Calculated properties

Calculations on orthorhombic HfZr5Al2N2 (Amm2) with r2SCAN yield an electronic density of states near the Fermi level (within about 0.4 eV) of 0.534 states/eV per atom, a Hill shear modulus of 98.37 GPa, a polycrystalline Young's modulus (Hill) of 241.6 GPa, a ΔE_mix vs. Cmcm Hf3AlN and Cmcm Zr3AlN of 1.171 meV per atom, a ν_VRH of 0.228 and a speed of sound (longitudinal, polycrystalline) of 6.383 km s⁻¹.
With PBEsol, we obtain for orthorhombic Pt5Cu7 (Cmmm) an electronic density of states near the Fermi level (within about 0.4 eV) of 0.634 states/eV per atom.
Calculations on Cl substituting for Br (5-fold site) in Na2FeBr4 (Cmmm) (25% Cl) with PBEsol yield an electronic density of states near the Fermi level (within about 0.4 eV) of 0.464 states/eV per atom, a spin polarisation of the electronic states near the Fermi level of -99.98 %, a net spin magnetisation per cell of 4 Bohr magnetons and a largest atomic spin magnetic moment of 3.496 Bohr magnetons.
Calculations on a Ga substitutional on Al (Ga_Al) (site 1 of 4) in rhombohedral AgAl7 (R-3m) (1/28 substitution) with PBEsol yield an electronic density of states near the Fermi level (within about 0.4 eV) of 0.362 states/eV per atom.
With HSE06, we obtain for rhombohedral Fe6Mn2Co (R-3) an electronic density of states near the Fermi level (within about 0.4 eV) of 0.383 states/eV per atom, a spin polarisation of the electronic states near the Fermi level of -36.19 % and a largest atomic spin magnetic moment of 3.976 Bohr magnetons.
With mBEEF, we obtain for a Bi substitutional on Te (Bi_Te) in monoclinic ZrNbSe2Te2 (P2/m) (1/8 substitution) an electronic density of states near the Fermi level (within about 0.4 eV) of 0.526 states/eV per atom.
With HSE06, we obtain for a neutral Sn vacancy (V_Sn) in monoclinic ZnSn4 (C2/c) (cell size N_atoms = 30) an electronic density of states near the Fermi level (within about 0.4 eV) of 0.408 states/eV per atom.
With MS0, we obtain for Ag substituting for Ru in Ti3MoRu2 (P4/mmm) (1 in 8) an electronic density of states near the Fermi level (within about 0.4 eV) of 0.654 states/eV per atom.
With PBEsol, we obtain for Pt substituting for Rh in Y2IrRh (P4/mmm) (1 in 8) an electronic density of states near the Fermi level (within about 0.4 eV) of 0.428 states/eV per atom.
With r2SCAN+rVV10, we obtain for cubic Y6In2CO (Fm-3m) an electronic density of states near the Fermi level (within about 0.4 eV) of 0.394 states/eV per atom.
Calculations on CaRhSi (P4/nmm) with BEEF-vdW yield an electronic density of states near the Fermi level (within about 0.4 eV) of 0.542 states/eV per atom.
Calculations on a Sn substitutional on Al (Sn_Al) (next to 6 Al and 6 Cu) in rhombohedral Cu3Al4 (R-3m) (2.78% Sn-doped) with r2SCAN+D3(BJ)-ATM yield an electronic density of states near the Fermi level (within about 0.4 eV) of 0.302 states/eV per atom.
Calculations on Ta2CoNi5Al4 (I4/mmm) with TM (remark: doubtful: the average over energy may be far from the value at the Fermi level itself, and can even change the other way) yield an electronic density of states near the Fermi level (within about 0.4 eV) of 0.695 states/eV per atom.
Calculations on a Cl substitutional on N (Cl_N) in tetragonal Ba2CoAgN (P4/mmm) (1/6 substitution) with BEEF-vdW yield an electronic density of states near the Fermi level (within about 0.4 eV) of 0.545 states/eV per atom.
Calculations on Ni3In (Pm-3m) with LDA yield an electronic density of states near the Fermi level (within about 0.4 eV) of 1.354 states/eV per atom.
Calculations on a Mo substitutional on As (Mo_As) in orthorhombic Cu3AsS4 (Pmn2_1) (1/4 substitution) with PBEsol yield an electronic density of states near the Fermi level (within about 0.4 eV) of 0.309 states/eV per atom.